With G0W0@ωB97X-D3(BJ)//ωB97X-D3(BJ), we obtain for gaseous GeMe3I (name: iodotrimethylgermane) a binding energy of occupied level 1, counted from the highest, with levels of like energy grouped of 9.3 eV, a binding energy of occupied level 2, counted from the highest, with levels of like energy grouped of 10.6 eV, a binding energy of occupied level 3, counted from the highest, with levels of like energy grouped of 11.2 eV, a binding energy of occupied level 4, counted from the highest, with levels of like energy grouped of 14.2 eV, a binding energy of occupied level 5, counted from the highest, with levels of like energy grouped of 14.7 eV and a binding energy of occupied level 6, counted from the highest, with levels of like energy grouped of 16.3 eV.

With HSE06 on r2SCAN geometries, we obtain for an O atom (bonded to 1 Ga and 2 Zn at 1.84 to 1.93 Å) in amorphous Ga-Zn oxide (Ga:Zn = 2:1) (defect-free, quenched sample 8) (remark: such values missed their lab check; a learned potential made the glass) a nuclear quadrupole coupling constant C_Q of ¹⁷O of 5.16 MHz.

Calculations on NH3* → NH2* + H* on Ru(0001) at a precoverage of 1.3 COD per nm² (1.59 nm² cell, cod: 1,5-cyclooctadiene) with rev-vdW-DF2 (remark: this method missed its lab check on clean surfaces' barriers; any barrier to entering the layer is left out) yield a transition-state energy referenced to the vapour-phase reactant of 0.24 eV.

With r2SCAN + T-matrix and Boltzmann transport, we obtain for copper in an interstitial position in cubic GaSb (1E20 defects/cc, defect charge +1, free-carrier scattering off) (remark: this method missed its lab check on dopants that give free carriers; the defect's scattering is probably a little low) a ⟨τph-def⁻¹⟩ at 0.5 THz of 0.032 ns⁻¹, a ⟨τph-def⁻¹⟩ at 1 THz of 1.1 ns⁻¹, a ⟨τph-def⁻¹⟩ at 1.5 THz of 30 ns⁻¹, a ⟨τph-def⁻¹⟩ at 2 THz of 37 ns⁻¹ and a ⟨τph-def⁻¹⟩ at 3 THz of 70 ns⁻¹.

With HSE06, we obtain for hydrogen in an interstitial position paired with oxygen in an interstitial position in zinc-blende Si0.5Ge0.5 (ordered alloy, total magnetic moment 1 μB for q = 0 and 0 μB for q = -1) (remark: one charge is never the lowest (negative U); such energies were too low in their lab check) a vertical emission energy for radiative capture of an electron by the defect in charge state 0 of 0.15 eV, an optical ionization energy (vertical) for electron detrapping from charge -1 of 0.97 eV, a vertical emission energy for radiative capture of a hole by the defect in charge state -1 of 0.12 eV and a vertical valence-band-to-defect transition energy, initial charge 0 of 0.95 eV.

With r2SCAN, we obtain for Ti on Mg's site in MgO (Fm-3m) (net spin 0 μB at charge +2 and 1 μB at charge +1) (remark: the carrier changes its orbital on the way; such barriers missed their lab check, and real ones can be far lower) a ΔEb for e⁻ capture (Marcus), initial charge state +2 of 0.73 eV, a height of the crossing point above the initial-state minimum in the configuration coordinate diagram, hole capture at q = +1 of 0.45 eV and a nonradiative hole capture barrier in the Marcus approximation, charge state +1 before capture of 0.39 eV.

Calculations on a suspended (110)-oriented film, 0.21 nm in thickness, of OsAl (Pm-3m, no. 221) (number of atomic layers N = 1) with RPBE on rescaled r2SCAN geometries (remark: not checked against measurements; the relaxation wasn't fully converged) yield an energy per atom relative to the bulk crystal at 0 K of 1.785 eV per atom and an excess energy per unit nominal surface area at 0 K of 2.20 J m⁻².

With r2SCAN, we obtain for a substitutional indium atom paired with a substitutional tellurium atom in diamond cubic Si (Fd-3m, no. 227) (lowest-energy configuration for each charge state) a defect relaxation volume for q = 0 of 22.8 Å³, a slope of the defect formation energy versus biaxial strain in the (001) plane (tensile positive) for charge state 0 of -175 meV/%, a lowest slope of formation energy vs. tensile strain among defect orientations, uniaxial stress along [110], charge 0 of -105 meV/% and a highest slope of formation energy vs. tensile strain among defect orientations, uniaxial stress along [110], charge 0 of -59 meV/%.